Formula, Space group, System, Method, Remark, ²⁵Mg isotropic hyperfine coupling constant [MHz], ²⁵Mg axial hyperfine parameter b (A∥ = a + 2b) [MHz]
monoclinic Ga2O3, -, "defect pair of a zinc atom occupying a gallium lattice site and a magnesium atom occupying a gallium lattice site, charge -1, spin 1/2, on the Ga site with 4 O at a mean 1.84 Å and the Ga site with 6 O at a mean 2.00 Å, about C1 symmetry, nucleus: Mg with 6 O at 2.01 to 2.14 Å, part of the defect, 2.07 Å from the atom with the most spin", r²SCAN on HSE06 geometries, the isotropic part lacks core polarization, 2.14, -0.20
MgO, Fm-3m, "N on O's site next to a vacancy of O, charge +2, spin 1/2, about C2 symmetry, nucleus: Mg with 5 O at 2.08 to 2.13 Å and 1 N at 2.22 Å, 2.22 Å from the atom with the most spin, mean of 2 alike", DD-PBE0 on HSE06 geometries, the isotropic part lacks core polarization, 2.61, -0.18
bixbyite In2O3, "Ia-3, cubic", "defect pair of a tin atom occupying an indium lattice site and a magnesium atom occupying an indium lattice site, charge +1, spin 1/2, on the In site with 6 O at a mean 2.18 Å and the In site with 6 O at a mean 2.19 Å, about C1 symmetry, nucleus: Mg with 6 O at 2.09 to 2.24 Å, part of the defect, 2.09 Å from the atom with the most spin", PBEsol on HSE06 geometries, the isotropic part lacks core polarization, 3.07, -0.14
monoclinic ZnGaInO4, "P2/m, monoclinic", "defect pair of a tungsten atom occupying an indium lattice site and a magnesium atom occupying a zinc lattice site, Ga and Zn ordered in rows, charge +1, spin 1, on the In site with 6 O at a mean 2.19 Å, about C1 symmetry, nucleus: Mg with 5 O at 1.96 to 2.21 Å, part of the defect, 3.57 Å from the atom with the most spin", DD-PBE0 on HSE06 geometries, sensitive to the k-mesh; the isotropic part lacks core polarization, -0.46, -0.11
ZrHfO4, "Pc, monoclinic", "defect pair of a silicon atom occupying a hafnium lattice site and a magnesium atom occupying a hafnium lattice site, polar orthorhombic phase, Hf and Zr in alternate (001) planes, charge -1, spin 1/2, about C1 symmetry, nucleus: Mg with 6 O at 2.02 to 2.42 Å, part of the defect, 5.24 Å from the atom with the most spin", r²SCAN on HSE06 geometries, this charge is never the stable one; the isotropic part lacks core polarization, 0.09, -0.04
sapphire (Al2O3), -, "defect pair of a nitrogen atom occupying an oxygen lattice site and a magnesium atom occupying an aluminum lattice site, charge -1, spin 1/2, about C1 symmetry, nucleus: Mg with 5 O at 1.93 to 2.12 Å and 1 N at 2.18 Å, part of the defect, 2.18 Å from the atom with the most spin", HSE06, the isotropic part lacks core polarization, -3.51, -1.28
wurtzite AlN, "P6_3mc, hexagonal", "defect pair of a magnesium atom occupying an aluminum lattice site and a lithium atom occupying an aluminum lattice site, charge 0, spin 3/2, about Cs symmetry, nucleus: Mg with 4 N at 2.00 to 2.08 Å, part of the defect, 2.08 Å from the atom with the most spin", PBEsol on HSE06 geometries, the isotropic part lacks core polarization, 1.22, -0.38